{"compound": "Li₄YGe₂", "space_group": "P4₂/mnm", "method": "r2SCAN meta-GGA", "theoretical density [g/cm^3]": 3.52, "decomposition energy ΔEd (compound minus competing phases) [meV per atom]": 39, "cohesive energy (E_coh) [eV per atom]": 3.13, "electronic density of states at the Fermi level N(EF) [per eV per atom]": 0.33}
{"compound": "dolomite-type MnSn(BO₃)₂", "lab value": "density 4.81 g/cm³ (tusionite)", "method": "r²SCAN+U", "theoretical density [g/cm^3]": 4.77, "decomposition energy ΔEd (compound minus competing phases) [meV per atom]": -22}
{"compound": "MnIrBr₆", "space_group": "C2", "method": "r2SCAN meta-GGA", "theoretical density [g/cm^3]": 5.35, "decomposition energy ΔEd (compound minus competing phases) [meV per atom]": 4, "cohesive energy (E_coh) [eV per atom]": 2.97}
{"compound": "Ti3ZnO", "space_group": "Pm-3m", "method": "r2SCAN meta-GGA", "theoretical density [g/cm^3]": 5.47, "decomposition energy ΔEd (compound minus competing phases) [meV per atom]": 66, "cohesive energy (E_coh) [eV per atom]": 4.91, "electronic density of states at the Fermi level N(EF) [per eV per atom]": 0.40}